Computed values

We ran r2SCAN+rVV10 on a neutral interstitial F atom in hexagonal TaWSe4 [P-6m2] (24-atom cell, from the pure elements) and found that its E_form is -1.37 eV.
When a neutral Pt-on-La antisite in La3Pt2In3 [P-62m] (24-atom cell, from the pure elements) is calculated with rMS-RPBEl (remark: doubtful: it includes the strain energy of another functional's geometry), the E_form is 2.35 eV.
When a neutral S vacancy (site 3 of 3) in Ca2SnS4 [Ama2] (28-atom cell, from the pure elements) is calculated with vdW-DF3-opt2 (remark: doubtful: it includes the strain energy of another functional's geometry), the E_form is 1.34 eV.
We ran HSE06 on a neutral S-on-Ag antisite in YAgS2 [P3m1] (36-atom cell, from the pure elements) (remark: doubtful: it includes the strain energy of another functional's geometry) and found that its E_form is 2.17 eV.
When a neutral N vacancy (site 2 of 4) in CaP2N4 [Cc] (28-atom cell, from the pure elements) is calculated with r²SCAN, the E_form is 3.33 eV.
When neutral Cd on the Mg site in tetragonal Cs2MgCdBi2 [P-4m2] (24-atom cell, from the pure elements) is calculated with HSE06 (remark: doubtful: it includes the strain energy of another functional's geometry), the E_form is 0.57 eV.
We ran r²SCAN on neutral Al on the Ga site (site 4 of 4) in orthorhombic InGa4AlP6 [Pmm2] (24-atom cell, from the pure elements) and found that its E_form is -0.44 eV.
We ran vdW-DF3-opt1 on a neutral P vacancy (site 7 of 7) in GaAl7P7As [Cm] (32-atom cell, from the pure elements) (remark: doubtful: it includes the strain energy of another functional's geometry) and found that its E_form is 3.56 eV.